First-principles data

DFT-LDA run on TiBi₂HgO₆ (P4mm, tetragonal) (remark: doubtful: it includes the strain energy of another functional's geometry) finished: ΔE_f = -1.9 eV atom⁻¹